We ran LAK on r²SCAN geometries on an In atom (bonded to 6 O; 3.78 Å from the defect) at an O vacancy holding one H (charge +1; as H on metal; the missing O was bonded to 2 Ga and 1 Zn; nearest metals Ga at 1.7 Å, Ga at 1.9 Å, Zn at 2.3 Å, Ga at 3.6 Å and In at 3.8 Å) in reduced-density amorphous InGaZnO4 (ρ = 4.75 g cm⁻³) (remark: such values missed their lab check, which had only other elements; a learned potential made the glass) and found that its ¹¹⁵In quadrupolar coupling constant C_Q is -90 MHz. We ran r²SCAN ΔSCF on an In atom (neighbours O at 2.10, 2.13, 2.21, 2.21, 2.23 and 2.36 Å; nearest metal Zn at 2.98 Å) in amorphous In-Ga-Zn oxide (In:Ga:Zn = 4:2:3) (defect-free, quenched sample 4) (remark: not checked against measurements; a learned potential made the glass) and found that its EB(In 3d) − ⟨EB(In 3d, defect-free film)⟩ is 0.01 eV. We ran PBE0-D3(BJ)//ωB97X-D3(BJ) on the gas-phase reaction MoO2Br2 + Si(CH3)(OSiH3)3 → MoO2(CH3)Br + SiBr(OSiH3)3 (second reactant: a molecular model of a methyl; surface modeled: a low-k organosilicate) (remark: not checked against measurements) and found that its reaction enthalpy ΔHr (298 K) is 43.4 kJ mol⁻¹. When the formation of the CHF2CFOCH2CF3⁺/F⁻ ion pair in electron collisions with free CF3CH2OCF2CHF2 molecules (parent molecule: 1,1,2,2-tetrafluoroethyl 2,2,2-trifluoroethyl ether) is calculated with r²SCAN-D4//ωB97X-D3(BJ) (remark: not checked against measurements), the thermochemical threshold at 0 K is 9.43 eV. When Cu diffusing by the vacancy mechanism in tantalum heminitride (Ta2N) in No. 162 (replacing tantalum, with a tantalum-site vacancy as its partner) is calculated with DFT-r2SCAN (remark: not checked against measurements; activation energies built on it missed their lab check), the migration energy in the (001) plane is 3.28 eV, the upper bound on the migration barrier for three-dimensional diffusion is 3.48 eV and the maximum saddle-point energy of the dopant-moving jumps, with the lowest dopant–vacancy pair as zero is 3.15 eV. When the dissociative attachment process e + XeF3 → F⁻ + XeF2 in the gas phase is calculated with r²SCAN-D4//ωB97X-D3(BJ) (remark: not checked against measurements), the thermochemical threshold at 0 K is -2.78 eV. We ran HSE06//r²SCAN+rVV10 on the reaction H(g) → H(surface) on H-covered diamond(100) at 2.0 H atoms/nm², starting from the clean (2×1) symmetric-dimer surface (lateral cell area of 1.01 nm²) (remark: r2SCAN+rVV10 missed its lab check on metals; r2SCAN+rVV10's magnetism here may be an artefact) and found that its average reaction energy from zero to this coverage is -4.40 eV. When an isolated pair of neutral In and Hf atoms (lowest electronic state found, relative to the separate atoms) is calculated with scalar-relativistic PBE0 (remark: not checked against measurements), the pair potential V(r) at r = 0.9 Å is 418.2 eV and the pair potential V(r) at r = 1 Å is 262.2 eV. When the gas-phase dissociative ionization e⁻ + ZnEtF → ZnEt⁺ + F + 2 e⁻ is calculated with PBE0-D3(BJ)//ωB97X-D3(BJ) (remark: not checked against measurements), the thermochemical threshold at 0 K is 12.29 eV. When an isolated Na⁰–Br⁰ atom pair (lowest-lying state found, measured from the free-atom dissociation limit) is calculated with scalar-relativistic r²SCAN (remark: not checked against measurements), the pair potential V(r) at r = 0.2 Å is 7402.5 eV, the pair potential V(r) at r = 0.25 Å is 4668.8 eV, the pair potential V(r) at r = 0.3 Å is 3061.6 eV, the pair potential V(r) at r = 0.35 Å is 2079.9 eV, the pair potential V(r) at r = 0.4 Å is 1461.7 eV and the pair potential V(r) at r = 0.45 Å is 1062.0 eV. When a bilayer of MoSSe (Se-Mo-S from the bottom) on MoSSe (S-Mo-Se from the bottom) midway between AbA BcB and AbA CaC stacking (atomic planes listed from the bottom, A/B/C for anions and a/b/c for cations) is calculated with r²SCAN+rVV10 (remark: not checked against measurements), the total energy relative to the AbA BcB configuration is 13.22 meV per unit cell and the interlayer gap Δz between the interfacial atomic planes is 3.414 Å. When Mg at the coincidence interface of Al(111) with Ti-terminated TiN(111) (one solute atom per 0.90 nm², matched at 13:12 surface cells, rotated by 16.1°, TiN strained by -1.7% and -1.7%) is calculated with RPBE (remark: the same calculation in r2SCAN missed its lab check; an idealized interface, with no sites tried inside the TiN; the fracture surfaces are metastable; the conductor would break within itself first), the ΔW_sep per solute atom (Rice-Wang), solute on the TiN fracture surface, negative for embrittlement is -0.24 eV. When the reaction Al(CH3CH(CH2)CH3)* → Al* + CH3CH(CH2)CH3* on Al-terminated θ-CuAl2(001) is calculated with rev-vdW-DF2 (remark: this method puts whole depositions too far uphill), the ΔE_rxn (species adsorbed separately) is -0.18 eV. When interstitial C diffusion in ferroelectric orthorhombic hafnium dioxide (path: the lowest for long-range travel along one line, charge +4) is calculated with DFT-HSE06 (remark: not checked against measurements), the migration energy ΔEm is 0.88 eV. We ran scalar-relativistic CCSD(T) on an isolated Mg⁰–S⁰ atom pair (lowest-lying state found, measured from the free-atom dissociation limit) (remark: not checked against measurements) and found that its pair potential V(r) at r = 1.5 Å is 5.798 eV, its pair potential V(r) at r = 1.6 Å is 2.755 eV, its pair potential V(r) at r = 1.8 Å is -0.635 eV and its pair potential V(r) at r = 2 Å is -1.859 eV. We ran optB88-vdW//rev-vdW-DF2 on the reaction Al(C2H5)2* + TiI4* → Al(C2H5)2I* + TiI3* on Al-terminated Al3Ti(110) (remark: the same calculation in rev-vdW-DF2 missed its lab check; the saddle is only one stage's, and another may be higher; DFT didn't follow the whole path) and found that its Ea relative to separately adsorbed reactants is 0.19 eV. We ran RPBE//rev-vdW-DF2 on the reaction SiHCl2* → SiCl2* + H* on Si-terminated NiSi2(111) and found that its reaction barrier measured from the adsorbed reactant is 0.92 eV. When the etch step (*Ge)(*GeCl)(*Si)SiCl → the surface without it + SiCl2(g) (SiCl2 leaving, with its neighbour's Cl) on (100)-(2×1) Si0.5Ge0.5 with one Cl on each dimer atom (lateral cell area of 1.22 nm²) is calculated with HSE06-D3(BJ)//r²SCAN+rVV10 (remark: r2SCAN+rVV10 missed its lab check on barriers; a lower path may exist; for the first to leave a perfect terrace; one random arrangement of the alloy; other bonds change too; the products lie above the transition state; the saddle covers only part of the step), the overall activation barrier including product desorption (maximum energy increase from any state to a subsequent one) is 4.55 eV. When Cu occupying an interstitial site at a (0001) extrinsic fault in gallium(III) nitride (GaN) in No. 186 (in the q = +1 charge state) is calculated with DFT-r2SCAN, the Bader partial charge of copper at the most energetically favourable position within or adjacent to the fault is 0.45 e, the nearest-neighbour distance for Cu at its most stable site in or next to the fault is 2.015 Å, the Bader charge on Cu in the bulk-like region far from the fault is 0.46 e and the nearest-neighbor distance of Cu far from the fault is 1.989 Å. When oxygen vacancy near the a-HfO2/a-In3GaZn2O8 interface (5.1 Å into the amorphous HfO2 from interface 1, total charge +2, reaction: H in the O vacancy + H on a nearby anion → the vacancy + H2) is calculated with DFT-r2SCAN (remark: one path at one site in one model; the reactants have a lower arrangement; only H's modes are counted; not checked against measurements), the zero-point vibrational energy (ZPVE) correction to the forward barrier height, with H is -0.128 eV, the zero-point energy of the transition state minus that of the reactant state, with deuterium is -0.091 eV, the change in reverse barrier height due to zero-point energy, H case is -0.073 eV, the change in reverse barrier height due to zero-point energy, D case is -0.051 eV, the change in reaction energy due to zero-point energy, for hydrogen is -0.056 eV and the ZPE correction to ΔE_rxn with D in place of H is -0.039 eV. We ran rev-vdW-DF2 on the reaction IrO(acac)* → IrO* + acac* on Ir(211) (acac: acetylacetonate) (remark: this method puts whole depositions too far uphill) and found that its ΔE_rxn (species adsorbed separately) is -0.66 eV. When substitutional Fe on the Ti site in anatase (titania) (charge -1, spin 5/2, about D2d symmetry, nucleus: Ti with 6 O at 1.90 to 2.00 Å, 3.03 Å from the atom with the most spin, mean of 4 alike) is calculated with DFT-HSE06 (remark: hardly checked against measurements for such a metal), the smallest-magnitude principal value of the ⁴⁷Ti hyperfine tensor is -0.11 MHz, the principal titanium-47 hyperfine parameter of intermediate magnitude is -0.20 MHz, the largest-magnitude principal value of the ⁴⁷Ti hyperfine tensor is -0.66 MHz and the core-polarization (CP) term of the ⁴⁷Ti contact hyperfine interaction is 0.04 MHz. We ran HSE06 on r²SCAN+rVV10 geometries on monoclinic (P21/c) ZrO2 with Y on 12.5% of the cation sites and Mo on 6.25% of the cation sites (stress-free, one quasi-random Zr26Y4Mo2O64 cell) (remark: not checked against measurements) and found that its highest occupied state relative to that of the ferroelectric Pca2_1 phase (anion alignment) is 0.01 eV and its conduction-band-minimum shift from the polar Pca21 phase's value, anion-aligned is -0.02 eV. When an interstitial proton attached to O at the 180° domain wall lying in the (010) plane of the polar o-phase (Pca2₁) of HfO2 (defect of charge +1 at the 3-coordinated O site (0.25, 0.75, 0.25) in paraelectric parent coordinates, one per 53 Å² of wall, tetragonal pattern unreversed, polar layers unshifted, oxygen staying within its cation tetrahedron as the wall advances) is calculated with r²SCAN+rVV10 (remark: not checked against measurements), the energy barrier for moving the defect-free domain wall over the same wall area is 0.264 eV.